substitutional Rh on the Ni site 4.4 Å below the Ni-terminated δ-Ni$_{2}$Si(100) surface, indexed with b < a < c by rev-vdW-DF2 (remark: this method missed its lab check on pure metals; the clean slab may be magnetic) → substitution energy (Rh taken from solid Rh, Ni returned to ferromagnetic solid Ni) -0.28 eV
hafnium diboride (P6/mmm), vacancy-mediated migration of Re, Hf-site substitutional–vacancy pair, vacancy also on the Hf site by r2SCAN (remark: not checked against measurements; may not be converged with the cell's size) → solute-vacancy binding energy (positive if they attract) 0.79 eV
H$_{3}$O⁺-assisted cleavage of the V–O bond by HF in water for the VO(OH)$_{2}$-OVO(OH)$_{2}$ cluster model of V$_{2}$O$_{5}$, pathway with the new ligand coordinating to the metal first, 3 additional explicit waters, preformed etchant complex at 1 mol/L by ωB97M-V/SMD//B3LYP-D4 (remark: this method missed its lab check; no saddle was found, so a constrained structure stands in for it; a structure keeps a stray imaginary mode; includes the metal's uptake of water; the metal may hold too few waters; forms with a further bridge, which can be much lower, were left out) → Gibbs energy of the second transition state relative to the separated reactants (V-O breaks, 25 °C) 27.1 kJ/mol
Si vacancy near the pseudomorphic Si$_{0.5}$Ge$_{0.5}$/Si(001) interface, 4.8 Å into the Si from interface 1, at a site bonded to 4 Si by HSE06 (remark: one site in one model) → net spin moment (charge state +2) 0.00 μB, shortest distance across the vacancy, Si-Si (charge state +2) 3.85 Å
Ta2AlC (P63/mmc), In migration by the interstitial mechanism by RPBE on r2SCAN geometries (remark: not checked against measurements; may be too low, as another hop didn't converge) → migration barrier (within the (001) plane) 0.15 eV, upper bound on the migration barrier (in all three dimensions) 8.57 eV, solution energy at the highest saddle (against bulk In) 3.11 eV
B$_{2}$H$_{6}$ adsorbate on a substrate-free WSe$_{2}$ monolayer, coverage 0.66 × 10¹⁴ cm⁻², molecular state by r2SCAN+rVV10 → deformation energy of the surface 0.00 eV, deformation energy of the adsorbate 0.00 eV, interaction energy of the deformed adsorbate and surface -0.22 eV, nonlocal dispersion term of the adsorption energy -0.16 eV
*HfH(NH$_{2}$)F → *Hf(NH$_{2}$)F + *H on the Hf/N-terminated HfN(100) facet by r2SCAN+rVV10//rev-vdW-DF2 (remark: this method puts whole depositions too far uphill) → reaction energy (each species adsorbed separately) 0.26 eV
beta-gallium(III) oxide (C2/m), pair made of Sn substituting for Ga and Ca substituting for Ga ($\mathrm{Sn_{Ga}}$–$\mathrm{Ca_{Ga}}$), charge +1, spin 1/2, on the Ga site with 6 O at a mean 2.00 Å and the Ga site with 6 O at a mean 2.00 Å, about C1 symmetry, nucleus: Ga with 6 O at 1.94 to 2.08 Å, 4.38 Å from the atom with the most spin by PBEsol on HSE06 geometries (remark: the isotropic part lacks core polarization) → isotropic ⁶⁹Ga hyperfine coupling a -12.4 MHz, axial ⁶⁹Ga hyperfine coupling b (A∥ = a + 2b) 0.83 MHz